orthorhombic C$_{16}$H$_{12}$Br$_{2}$N$_{4}$O in Fdd2, orthorhombic
functional: r2SCAN+rVV10
field gradient Vzz (O): -13.2 ×10²¹ V/m²
field gradient's asymmetry (O): 0.86
quadrupole coupling size (O): 8.14 MHz
highest NQR line (O): 2.20 MHz
field gradient Vzz (Br): 76.7 ×10²¹ V/m²
field gradient's asymmetry (Br): 0.10